Relaxed structures from a DFT study of Mo on Nb's site at the 1/2⟨111⟩ screw dislocation in Nb (Im-3m)

They can include metastable forms and reference structures, such as a clean host or a free molecule. Learned potentials proposed many of the starting structures, and made any amorphous part.

The defect in the dipole's cell (MoNb404), relaxed in PBEsol with the first 222 atoms held:
405
Lattice="20.0833 -20.8592 1.4861 20.0833 20.8592 -1.4861 0 0 8.5031" pbc="T T T"
Nb 34.175 3.365 -0.151
Nb 6.013 5.881 -0.106
Nb 15.473 -1.025 0.122
Nb 30.237 1.029 0.224
Nb 10.142 3.651 0.221
Nb 30.234 5.734 0.209
Nb 27.484 -3.616 0.392
Nb 11.457 -8.085 0.644
Nb 11.462 -3.385 0.558
Nb 32.935 1.031 0.701
Nb 8.775 1.329 0.714
Nb 36.821 3.387 0.676
Nb 4.669 3.598 0.686
Nb 26.17 -1.316 1.019
Nb 18.139 -1.093 1.017
Nb 32.847 5.721 0.962
Nb 8.76 5.883 1.038
Nb 22.065 -3.538 1.114
Nb 18.024 -5.757 1.225
Nb 31.607 -1.334 1.165
Nb 7.447 -1.036 1.178
Nb 18.022 -15.104 1.255
Nb 22.016 -12.722 1.275
Nb 18.009 -10.43 1.293
Nb 22.019 -8.134 1.258
Nb 26.105 -5.878 1.344
Nb 14.088 -3.372 1.294
Nb 28.92 3.38 1.321
Nb 26.103 -10.428 1.428
Nb 14.072 -8.076 1.438
Nb 14.071 -12.788 1.451
Nb 35.56 1.017 1.526
Nb 3.401 1.272 1.47
Nb 10.148 -5.739 1.67
Nb 30.24 -3.655 1.658
Nb 10.145 -1.034 1.655
Nb 7.389 3.617 1.793
Nb 20.811 -1.182 1.946
Nb 31.551 3.379 1.945
Nb 20.809 -19.681 2.008
Nb 31.542 8.079 2.007
Nb 20.682 -5.812 2.14
Nb 24.762 -3.595 2.12
Nb 16.736 -3.391 2.119
Nb 28.871 -1.329 2.136
Nb 12.847 -1.041 2.131
Nb 20.678 -15.047 2.173
Nb 20.67 -10.429 2.211
Nb 16.691 -12.777 2.273
Nb 24.733 -12.705 2.3
Nb 24.736 -8.151 2.282
Nb 16.692 -8.084 2.259
Nb 12.761 -5.727 2.421
Nb 38.224 1.089 2.424
Nb 6.077 1.315 2.434
Nb 12.764 -10.432 2.472
Nb 28.852 -5.884 2.488
Nb 27.535 1.036 2.581
Nb 11.511 1.324 2.578
Nb 34.175 3.365 2.683
Nb 6.013 5.881 2.729
Nb 8.831 -3.384 2.768
Nb 23.49 -1.273 2.89
Nb 19.394 -3.457 3.008
Nb 15.473 -1.025 2.956
Nb 30.234 5.734 3.043
Nb 19.392 -17.403 3.054
Nb 19.336 -8.107 3.14
Nb 23.378 -5.862 3.127
Nb 30.237 1.029 3.058
Nb 10.142 3.651 3.055
Nb 15.39 -15.137 3.239
Nb 23.371 -14.994 3.162
Nb 19.334 -12.752 3.156
Nb 23.37 -10.428 3.205
Nb 15.388 -5.726 3.211
Nb 27.484 -3.616 3.227
Nb 15.38 -10.431 3.275
Nb 27.473 -12.699 3.39
Nb 27.478 -8.159 3.373
Nb 11.462 -3.385 3.392
Nb 11.457 -8.085 3.478
Nb 32.935 1.031 3.535
Nb 8.775 1.329 3.548
Nb 36.821 3.387 3.51
Nb 4.669 3.598 3.52
Nb 32.847 5.721 3.796
Nb 22.065 -3.538 3.949
Nb 26.17 -1.316 3.853
Nb 18.139 -1.093 3.851
Nb 8.76 5.883 3.872
Nb 22.059 -17.322 4
Nb 31.607 -1.334 3.999
Nb 7.447 -1.036 4.012
Nb 18.022 -15.104 4.089
Nb 22.016 -12.722 4.109
Nb 18.009 -10.43 4.128
Nb 22.019 -8.134 4.092
Nb 18.024 -5.757 4.059
Nb 14.088 -3.372 4.128
Nb 26.105 -5.878 4.179
Nb 28.92 3.38 4.155
Nb 14.071 -12.788 4.286
Nb 26.103 -10.428 4.262
Nb 14.072 -8.076 4.272
Nb 3.401 1.272 4.305
Nb 35.56 1.017 4.36
Nb 10.148 -5.739 4.504
Nb 30.24 -3.655 4.492
Nb 10.145 -1.034 4.489
Nb 7.389 3.617 4.627
Nb 20.809 -19.681 4.843
Nb 20.811 -1.182 4.78
Nb 31.551 3.379 4.78
Nb 31.542 8.079 4.841
Nb 20.678 -15.047 5.007
Nb 20.67 -10.429 5.046
Nb 20.682 -5.812 4.975
Nb 24.762 -3.596 4.954
Nb 16.736 -3.391 4.953
Nb 28.871 -1.329 4.97
Nb 12.847 -1.041 4.966
Nb 16.691 -12.777 5.107
Nb 24.733 -12.705 5.135
Nb 24.736 -8.151 5.116
Nb 16.692 -8.084 5.093
Nb 12.764 -10.432 5.306
Nb 28.852 -5.884 5.322
Nb 12.761 -5.727 5.255
Nb 38.224 1.089 5.258
Nb 6.077 1.315 5.268
Nb 27.535 1.036 5.416
Nb 11.511 1.324 5.412
Nb 34.175 3.365 5.518
Nb 8.831 -3.384 5.602
Nb 6.013 5.881 5.563
Nb 23.49 -1.273 5.725
Nb 19.394 -3.457 5.843
Nb 15.473 -1.025 5.79
Nb 19.392 -17.404 5.888
Nb 30.237 1.029 5.892
Nb 10.142 3.651 5.89
Nb 30.234 5.734 5.878
Nb 23.371 -14.994 5.996
Nb 19.334 -12.752 5.99
Nb 23.37 -10.427 6.039
Nb 19.336 -8.107 5.975
Nb 23.378 -5.862 5.961
Nb 15.388 -5.726 6.045
Nb 15.39 -15.137 6.073
Nb 15.38 -10.431 6.11
Nb 27.484 -3.616 6.061
Nb 27.473 -12.699 6.225
Nb 27.478 -8.159 6.207
Nb 11.462 -3.385 6.226
Nb 11.457 -8.085 6.313
Nb 36.821 3.387 6.344
Nb 32.935 1.031 6.37
Nb 8.775 1.329 6.382
Nb 4.669 3.598 6.355
Nb 32.847 5.721 6.63
Nb 26.17 -1.316 6.688
Nb 18.139 -1.093 6.686
Nb 8.76 5.883 6.706
Nb 22.059 -17.322 6.834
Nb 22.065 -3.538 6.783
Nb 31.607 -1.334 6.833
Nb 7.447 -1.036 6.847
Nb 18.022 -15.104 6.923
Nb 22.016 -12.722 6.943
Nb 22.019 -8.134 6.926
Nb 18.024 -5.757 6.894
Nb 18.009 -10.43 6.962
Nb 26.105 -5.878 7.013
Nb 14.088 -3.372 6.962
Nb 28.92 3.38 6.99
Nb 14.071 -12.788 7.12
Nb 26.103 -10.428 7.097
Nb 14.072 -8.075 7.106
Nb 3.401 1.272 7.139
Nb 35.56 1.017 7.195
Nb 10.148 -5.739 7.339
Nb 30.24 -3.655 7.327
Nb 10.145 -1.034 7.324
Nb 7.389 3.617 7.461
Nb 20.811 -1.182 7.614
Nb 31.551 3.379 7.614
Nb 20.809 -19.681 7.677
Nb 31.542 8.079 7.675
Nb 20.678 -15.047 7.841
Nb 20.682 -5.812 7.809
Nb 24.762 -3.595 7.789
Nb 16.736 -3.391 7.787
Nb 28.871 -1.329 7.804
Nb 12.847 -1.041 7.8
Nb 16.691 -12.777 7.942
Nb 20.67 -10.429 7.88
Nb 16.692 -8.084 7.927
Nb 24.733 -12.705 7.969
Nb 24.736 -8.151 7.951
Nb 12.764 -10.432 8.14
Nb 12.761 -5.727 8.089
Nb 38.224 1.089 8.092
Nb 6.077 1.315 8.103
Nb 28.852 -5.884 8.157
Nb 11.511 1.324 8.247
Nb 27.535 1.036 8.25
Nb 8.831 -3.384 8.437
Nb 23.49 -1.273 8.559
Nb 19.392 -17.403 8.723
Nb 19.394 -3.457 8.677
Nb 23.371 -14.994 8.831
Nb 19.334 -12.752 8.824
Nb 19.336 -8.107 8.809
Nb 23.378 -5.862 8.795
Nb 15.39 -15.137 8.907
Nb 15.38 -10.431 8.944
Nb 23.37 -10.427 8.874
Nb 15.388 -5.726 8.88
Nb 27.478 -8.159 9.042
Nb 27.473 -12.699 9.059
Nb 22.059 -17.322 9.669
Nb 20.99 17.397 -1.174
Nb 11.529 10.426 -0.655
Nb 27.616 10.427 -0.592
Nb 23.681 8.081 -0.38
Nb 15.65 8.151 -0.404
Nb 15.655 12.695 -0.422
Nb 23.682 12.771 -0.394
Nb 19.702 5.816 -0.261
Nb 19.711 10.424 -0.295
Nb 19.706 15.034 -0.294
Nb 23.644 3.389 -0.241
Nb 15.621 3.591 -0.241
Nb 19.571 1.18 -0.067
Nb 19.573 19.674 -0.129
Nb 10.148 8.156 0.206
Nb 36.982 -1.278 0.409
Nb 4.822 -1.023 0.353
Nb 26.304 8.074 0.443
Nb 26.304 12.781 0.429
Nb 14.282 5.875 0.535
Nb 14.285 10.424 0.454
Nb 26.293 3.368 0.585
Nb 18.36 8.128 0.616
Nb 22.372 10.426 0.581
Nb 18.364 12.719 0.6
Nb 22.357 15.094 0.626
Nb 22.355 5.758 0.655
Nb 18.324 17.311 0.713
Nb 31.624 -5.889 0.842
Nb 18.318 3.539 0.765
Nb 7.533 -5.727 0.918
Nb 22.242 1.09 0.862
Nb 14.213 1.312 0.86
Nb 35.714 -3.603 1.193
Nb 3.561 -3.393 1.202
Nb 28.923 8.08 1.236
Nb 12.907 8.157 1.339
Nb 12.912 12.692 1.321
Nb 24.994 10.426 1.443
Nb 12.898 3.612 1.487
Nb 24.988 5.724 1.501
Nb 17.049 10.423 1.52
Nb 24.987 15.13 1.474
Nb 17.007 5.863 1.59
Nb 21.022 8.138 1.584
Nb 21.024 12.713 1.569
Nb 17.014 14.983 1.556
Nb 10.147 -10.432 1.683
Nb 30.235 -8.161 1.673
Nb 20.988 3.457 1.703
Nb 20.99 17.395 1.657
Nb 24.908 1.021 1.757
Nb 16.893 1.27 1.824
Nb 34.374 -5.888 1.986
Nb 6.206 -3.371 2.03
Nb 11.533 5.88 2.226
Nb 11.53 10.426 2.18
Nb 27.614 10.427 2.243
Nb 34.306 -1.322 2.279
Nb 2.158 -1.094 2.29
Nb 27.619 5.724 2.293
Nb 15.651 8.149 2.431
Nb 15.654 12.697 2.412
Nb 23.682 12.768 2.44
Nb 28.856 -10.43 2.534
Nb 23.682 8.084 2.455
Mo 19.711 10.424 2.502
Nb 19.703 15.035 2.54
Nb 23.643 3.39 2.594
Nb 15.622 3.593 2.593
Nb 19.699 5.815 2.572
Nb 8.838 -8.084 2.708
Nb 19.573 19.674 2.705
Nb 19.571 1.181 2.767
Nb 32.994 -3.623 2.921
Nb 10.149 8.156 3.04
Nb 36.982 -1.278 3.244
Nb 4.822 -1.023 3.187
Nb 26.306 8.074 3.277
Nb 14.285 10.424 3.283
Nb 26.306 12.781 3.264
Nb 26.292 3.369 3.419
Nb 14.281 5.874 3.37
Nb 18.381 8.166 3.442
Nb 22.33 10.426 3.408
Nb 18.384 12.681 3.425
Nb 22.354 5.76 3.485
Nb 22.356 15.092 3.455
Nb 18.322 17.313 3.549
Nb 18.316 3.538 3.6
Nb 31.624 -5.888 3.676
Nb 22.241 1.09 3.696
Nb 14.212 1.311 3.695
Nb 7.534 -5.727 3.752
Nb 35.715 -3.605 4.028
Nb 3.56 -3.394 4.037
Nb 28.924 8.08 4.07
Nb 12.909 8.157 4.175
Nb 12.913 12.692 4.157
Nb 12.898 3.612 4.321
Nb 24.988 5.726 4.336
Nb 17.009 10.423 4.346
Nb 24.997 10.427 4.271
Nb 24.987 15.128 4.308
Nb 17.006 5.861 4.418
Nb 21.044 8.102 4.411
Nb 21.047 12.749 4.395
Nb 17.013 14.985 4.383
Nb 10.15 -10.432 4.518
Nb 30.237 -8.16 4.507
Nb 20.987 3.459 4.538
Nb 20.99 17.393 4.493
Nb 24.907 1.022 4.591
Nb 16.892 1.269 4.657
Nb 34.373 -5.886 4.821
Nb 6.206 -3.372 4.864
Nb 11.527 10.426 5.013
Nb 34.305 -1.321 5.114
Nb 2.157 -1.095 5.123
Nb 27.619 5.724 5.127
Nb 11.532 5.88 5.059
Nb 27.615 10.427 5.078
Nb 15.657 12.699 5.246
Nb 15.654 8.148 5.264
Nb 23.685 8.088 5.288
Nb 19.711 10.425 5.298
Nb 23.685 12.765 5.274
Nb 28.856 -10.43 5.368
Nb 23.645 3.388 5.428
Nb 15.621 3.592 5.428
Nb 19.696 5.816 5.407
Nb 19.7 15.035 5.374
Nb 8.839 -8.084 5.541
Nb 19.572 19.673 5.539
Nb 19.57 1.181 5.601
Nb 32.994 -3.622 5.755
Nb 10.149 8.156 5.874
Nb 4.821 -1.024 6.021
Nb 36.981 -1.277 6.077
Nb 26.307 8.072 6.109
Nb 14.279 10.423 6.123
Nb 26.308 12.783 6.096
Nb 14.279 5.874 6.202
Nb 26.293 3.369 6.253
Nb 22.357 5.754 6.324
Nb 18.366 8.137 6.289
Nb 22.364 10.425 6.254
Nb 18.37 12.711 6.272
Nb 22.36 15.098 6.295
Nb 18.318 3.537 6.432
Nb 18.324 17.314 6.381
Nb 31.624 -5.888 6.51
Nb 22.241 1.089 6.529
Nb 14.213 1.311 6.529
Nb 7.534 -5.727 6.586
Nb 35.714 -3.604 6.862
Nb 3.562 -3.392 6.872
Nb 28.924 8.08 6.905
Nb 12.907 8.155 7.01
Nb 12.911 12.694 6.992
Nb 25.001 10.427 7.105
Nb 24.99 15.13 7.144
Nb 12.898 3.612 7.156
Nb 24.991 5.724 7.172
Nb 21.04 8.11 7.242
Nb 17.02 10.423 7.178
Nb 21.043 12.741 7.226
Nb 17.011 14.99 7.217
Nb 30.236 -8.161 7.341
Nb 17.004 5.857 7.252
Nb 10.148 -10.432 7.351
Nb 24.908 1.021 7.426
Nb 20.988 3.455 7.374
Nb 16.892 1.27 7.493
Nb 34.371 -5.887 7.652
Nb 6.206 -3.372 7.698
Nb 34.305 -1.321 7.948
Nb 11.532 5.881 7.894
Nb 2.158 -1.095 7.957
Nb 27.618 5.723 7.962
Nb 28.855 -10.43 8.202
Nb 8.84 -8.083 8.377
Nb 32.994 -3.623 8.59

The defect in the perfect supercell (MoNb215), relaxed in PBEsol with the first 36 atoms held:
216
Lattice="21.3781 0 -0.9448 12.0252 20.8283 0 0 0 8.5031" pbc="T T T"
Nb 8.017 9.257 0
Nb 12.025 11.571 0
Nb 24.05 13.886 0
Nb 20.042 16.2 0
Nb 10.689 9.257 0.945
Nb 6.681 11.571 0.945
Nb 18.706 13.886 0.945
Nb 22.714 16.2 0.945
Nb 9.353 6.943 1.89
Nb 9.353 11.571 1.89
Nb 21.378 13.886 1.89
Nb 21.378 18.514 1.89
Nb 8.017 9.257 2.834
Nb 12.025 11.571 2.834
Nb 24.05 13.886 2.834
Nb 20.042 16.2 2.834
Nb 10.689 9.257 3.779
Nb 6.681 11.571 3.779
Nb 18.706 13.886 3.779
Nb 22.714 16.2 3.779
Nb 9.353 6.943 4.724
Nb 9.353 11.571 4.724
Nb 21.378 13.886 4.724
Nb 21.378 18.514 4.724
Nb 8.017 9.257 5.669
Nb 12.025 11.571 5.669
Nb 24.05 13.886 5.669
Nb 20.042 16.2 5.669
Nb 10.689 9.257 6.614
Nb 6.681 11.571 6.614
Nb 18.706 13.886 6.614
Nb 22.714 16.2 6.614
Nb 9.353 6.943 7.558
Nb 9.353 11.571 7.558
Nb 21.378 13.886 7.558
Nb 21.378 18.514 7.558
Nb 21.358 0.034 -0.934
Nb 8.015 0 0
Nb 16.04 0.004 0.001
Nb 4 2.314 0.002
Nb 12.028 2.314 0
Mo 20.041 2.313 -0.001
Nb 8.015 4.629 0
Nb 16.041 4.626 0
Nb 24.043 4.624 -0.002
Nb 12.028 6.941 0
Nb 20.042 6.936 -0.001
Nb 16.035 9.255 0
Nb 24.049 9.254 -0.001
Nb 20.042 11.569 0
Nb 8.018 13.887 0
Nb 16.033 13.885 -0.001
Nb 12.025 16.204 -0.002
Nb 28.06 16.203 0.001
Nb 16.029 18.516 -0.002
Nb 24.053 18.516 0
Nb 32.067 18.521 -0.001
Nb 2.665 0.003 0.943
Nb 10.691 -0.001 0.944
Nb 18.726 0.037 0.932
Nb 6.678 2.314 0.944
Nb 14.705 2.315 0.941
Nb 22.673 2.313 0.932
Nb 10.691 4.629 0.944
Nb 18.727 4.593 0.932
Nb 6.678 6.941 0.944
Nb 14.702 6.941 0.947
Nb 22.711 6.936 0.94
Nb 18.705 9.253 0.946
Nb 14.698 11.572 0.945
Nb 22.713 11.57 0.944
Nb 10.689 13.888 0.944
Nb 26.722 13.885 0.945
Nb 14.695 16.203 0.944
Nb 30.73 16.204 0.946
Nb 18.703 18.516 0.944
Nb 26.727 18.517 0.946
Nb 5.341 0.003 1.89
Nb 13.366 0.003 1.889
Nb 9.355 2.314 1.889
Nb 17.367 2.314 1.895
Nb 5.341 4.625 1.89
Nb 13.367 4.626 1.889
Nb 21.378 4.63 1.892
Nb 17.374 6.939 1.886
Nb 25.381 6.938 1.888
Nb 5.343 9.255 1.888
Nb 13.362 9.257 1.889
Nb 21.377 9.251 1.888
Nb 17.37 11.571 1.89
Nb 25.385 11.57 1.889
Nb 13.36 13.887 1.889
Nb 17.369 16.202 1.889
Nb 25.387 16.201 1.89
Nb 13.358 18.52 1.885
Nb 29.398 18.52 1.886
Nb 8.017 0.001 2.834
Nb 16.041 0.002 2.834
Nb 4.003 2.314 2.83
Nb 12.026 2.314 2.834
Nb 20.042 2.315 2.796
Nb 8.017 4.628 2.834
Nb 16.042 4.628 2.833
Nb 12.028 6.942 2.834
Nb 20.039 6.935 2.833
Nb 16.034 9.256 2.835
Nb 24.05 9.256 2.833
Nb 20.042 11.569 2.834
Nb 8.016 13.887 2.834
Nb 16.032 13.887 2.834
Nb 12.025 16.206 2.833
Nb 28.06 16.202 2.836
Nb 16.029 18.518 2.833
Nb 24.053 18.515 2.834
Nb 32.064 18.522 2.834
Nb 12.025 20.826 2.837
Nb 2.667 0.007 3.777
Nb 10.69 0 3.778
Nb 18.709 0.008 3.779
Nb 6.679 2.315 3.779
Nb 14.697 2.314 3.783
Nb 22.706 2.314 3.777
Nb 2.667 4.622 3.777
Nb 10.691 4.629 3.779
Nb 18.71 4.622 3.777
Nb 6.679 6.941 3.778
Nb 14.7 6.941 3.778
Nb 22.714 6.942 3.781
Nb 18.707 9.255 3.778
Nb 14.697 11.572 3.779
Nb 22.714 11.57 3.778
Nb 10.688 13.888 3.779
Nb 26.723 13.886 3.779
Nb 14.697 16.2 3.779
Nb 18.704 18.516 3.778
Nb 26.724 18.516 3.779
Nb 5.342 0.001 4.722
Nb 13.363 0 4.725
Nb 21.374 0.007 4.724
Nb 9.353 2.314 4.724
Nb 17.378 2.315 4.724
Nb 5.342 4.628 4.722
Nb 13.364 4.628 4.725
Nb 21.374 4.621 4.723
Nb 17.37 6.944 4.72
Nb 5.344 9.256 4.722
Nb 13.362 9.256 4.725
Nb 21.378 9.254 4.724
Nb 17.371 11.57 4.724
Nb 25.386 11.571 4.724
Nb 13.36 13.887 4.723
Nb 9.353 16.203 4.723
Nb 17.369 16.201 4.723
Nb 25.387 16.201 4.725
Nb 13.361 18.514 4.726
Nb 29.395 18.515 4.721
Nb 8.016 0 5.669
Nb 16.038 0.006 5.669
Nb 4.008 2.315 5.664
Nb 12.027 2.314 5.668
Nb 20.041 2.315 5.705
Nb 8.016 4.629 5.669
Nb 16.039 4.623 5.669
Nb 24.041 4.626 5.669
Nb 4.006 6.94 5.668
Nb 12.027 6.941 5.67
Nb 20.046 6.935 5.668
Nb 16.035 9.257 5.669
Nb 24.05 9.255 5.667
Nb 20.043 11.569 5.669
Nb 8.017 13.887 5.67
Nb 16.034 13.885 5.669
Nb 12.024 16.202 5.67
Nb 28.059 16.201 5.669
Nb 16.031 18.516 5.669
Nb 24.052 18.516 5.669
Nb 2.664 0.001 6.612
Nb 10.689 0.001 6.614
Nb 18.706 -0.001 6.609
Nb 6.68 2.314 6.613
Nb 14.703 2.315 6.617
Nb 10.689 4.628 6.614
Nb 18.705 4.631 6.609
Nb 6.678 6.942 6.614
Nb 14.703 6.939 6.614
Nb 22.711 6.937 6.615
Nb 18.707 9.251 6.614
Nb 14.699 11.57 6.614
Nb 22.715 11.57 6.613
Nb 10.689 13.888 6.614
Nb 26.724 13.887 6.614
Nb 14.696 16.201 6.612
Nb 30.731 16.206 6.614
Nb 10.692 18.522 6.613
Nb 18.703 18.515 6.614
Nb 26.728 18.518 6.614
Nb 5.339 0.003 7.558
Nb 13.365 0.003 7.557
Nb 1.338 2.314 7.551
Nb 9.352 2.314 7.558
Nb 17.41 2.316 7.569
Nb 5.339 4.625 7.558
Nb 13.365 4.626 7.557
Nb 21.356 4.59 7.57
Nb 17.374 6.937 7.561
Nb 25.383 6.94 7.556
Nb 5.344 9.256 7.558
Nb 13.363 9.255 7.559
Nb 21.379 9.253 7.557
Nb 17.371 11.57 7.558
Nb 25.387 11.571 7.558
Nb 13.361 13.886 7.558
Nb 17.369 16.2 7.559
Nb 25.387 16.202 7.559
Nb 13.357 18.519 7.561
Nb 29.398 18.521 7.562
